Simulation summary

[r2SCAN meta-GGA] amorphous In-Ga-Zn oxide (In:Ga:Zn = 1:4:1), 102 O atoms, defect-free, quenched sample 4 (remark: such values missed their lab check; a learned potential made the glass): mean size of the quadrupole coupling C_Q of ¹⁷O (over all) = 4.44 MHz, mean size of the quadrupole coupling C_Q of ¹⁷O (over the 75 bonded to 3 metals) = 5.02 MHz, mean size of the quadrupole coupling C_Q of ¹⁷O (over the 26 bonded to 4 metals) = 2.82 MHz
[r2SCAN meta-GGA] amorphous oxide with a metal composition of In:Ga:Zn = 1:3:6, 84 O atoms, pristine, quenched model 6 (remark: such values missed their lab check; a learned potential made the glass): mean size of the quadrupole coupling C_Q of ¹⁷O (over all) = 3.57 MHz, mean size of the quadrupole coupling C_Q of ¹⁷O (over the 38 bonded to 3 metals) = 4.64 MHz, mean size of the quadrupole coupling C_Q of ¹⁷O (over the 46 bonded to 4 metals) = 2.69 MHz
[r2SCAN meta-GGA] Ga2O3 with an amorphous structure, 108 O atoms, pristine, quenched model 6 (remark: such values missed their lab check; a learned potential made the glass): mean size of the quadrupole coupling C_Q of ¹⁷O (over all) = 5.15 MHz, mean size of the quadrupole coupling C_Q of ¹⁷O (over the 4 bonded to 2 metals) = 5.18 MHz, mean size of the quadrupole coupling C_Q of ¹⁷O (over the 97 bonded to 3 metals) = 5.33 MHz, mean size of the quadrupole coupling C_Q of ¹⁷O (over the 7 bonded to 4 metals) = 2.67 MHz
[r2SCAN meta-GGA] amorphous oxide with a metal composition of In:Ga:Zn = 2:1:1, without defects (remark: such values missed their lab check; a learned potential made the glass): mean size of the quadrupole coupling C_Q of ¹⁷O (mean over 8 quenched samples) = 3.50 MHz, mean size of the quadrupole coupling C_Q of ¹⁷O (lowest of 8 quenched samples) = 3.18 MHz, mean size of the quadrupole coupling C_Q of ¹⁷O (highest of 8 quenched samples) = 3.79 MHz, scatter (1σ) of the mean size of the quadrupole coupling C_Q of ¹⁷O (over 8 quenched samples) = 0.21 MHz, mean size of the quadrupole coupling C_Q of ⁶⁷Zn (mean over 8 quenched samples) = 22.6 MHz, mean size of the quadrupole coupling C_Q of ⁶⁷Zn (lowest of 8 quenched samples) = 20.0 MHz
[r2SCAN meta-GGA] amorphous In-Zn oxide (In:Zn = 1:1), 90 O atoms, defect-free, quenched sample 6 (remark: such values missed their lab check; a learned potential made the glass): mean size of the quadrupole coupling C_Q of ¹⁷O (over all) = 2.64 MHz, mean size of the quadrupole coupling C_Q of ¹⁷O (over the 15 bonded to 3 metals) = 4.09 MHz, mean size of the quadrupole coupling C_Q of ¹⁷O (over the 72 bonded to 4 metals) = 2.41 MHz, mean size of the quadrupole coupling C_Q of ¹⁷O (over the 3 bonded to 5 metals) = 0.94 MHz
[LAK on r2SCAN geometries] amorphous ternary oxide containing indium and zinc in a mole ratio of 5 to 1, without defects (remark: such values missed their lab check; a learned potential made the glass): mean size of the quadrupole coupling C_Q of ¹⁷O (mean over 7 quenched samples) = 2.74 MHz, mean size of the quadrupole coupling C_Q of ¹⁷O (lowest of 7 quenched samples) = 2.65 MHz, mean size of the quadrupole coupling C_Q of ¹⁷O (highest of 7 quenched samples) = 2.82 MHz, scatter (1σ) of the mean size of the quadrupole coupling C_Q of ¹⁷O (over 7 quenched samples) = 0.07 MHz, mean size of the quadrupole coupling C_Q of ⁶⁷Zn (mean over 7 quenched samples) = 21.0 MHz, mean size of the quadrupole coupling C_Q of ⁶⁷Zn (lowest of 7 quenched samples) = 18.5 MHz